crystal	system	theory	remark	quadrupole coupling C_Q of ⁷¹Ga [MHz]
amorphous InGaZnO4	Ga atom (bonded to 4 O at 1.84 to 1.95 Å), quenched structure 1, no defects	HSE06 on r2SCAN geometries	such values missed their lab check; a learned potential made the glass	19.7